First-principles data

At the r²SCAN+rVV10 level, the band of the umbrella of CH3 bonded to C (one mode per cell) at the reacting site after the step (O)2Hf(NEtMe)2* + H2O → (O)2Hf(NEtMe)(OH)* + HNEtMe (earlier: Hf(NEtMe)4 binds at O-H and loses NEtMe as HNEtMe, then the grafted group loses NEtMe as HNEtMe to another O-H) on amorphous SiO2 slab bearing 4.1 OH per square nanometer of surface (1.5 nm² cell) (remark: such values missed their lab check in r2SCAN+rVV10; one small patch, and a learned potential made the glass; the product may have lower forms) shows a harmonic frequency ω of 1388 cm^-1.